Calculations on the silicon–carbon complex (Si_C–Cᵢ) in 4H-silicon carbide (4H, C(k) site, q = +1, S = 1/2, approx. Cs symmetry) with PBEsol on HSE06 geometries (remark: this charge is never the stable one) yield a summed spin population Σρ(C) of 0.70 electrons and a summed spin population Σρ(Si) of 0.30 electrons. With r²SCAN on HSE06 geometries, we obtain for the magnesium–oxygen complex (MgC–OC) in carbon (No. 227) (net charge +2, S = 1 spin state, roughly trigonal (C_3v)) a summed spin population Σρ(C) of 1.88 electrons, a summed spin population Σρ(Mg) of 0.12 electrons and a summed spin population Σρ(O) of 0.00 electrons. Calculations on the carbon–scandium complex (CO–ScHf) in m-hafnia (q = +2, S = 1/2, 3-fold coordinated O site with a mean Hf–O distance of 2.08 Å, approximate C1 symmetry) with r²SCAN on HSE06 geometries yield a summed spin population Σρ(C) of 0.53 electrons, a summed spin population Σρ(Hf) of 0.17 electrons, a summed spin population Σρ(O) of 0.29 electrons and a summed spin population Σρ(Sc) of 0.00 electrons.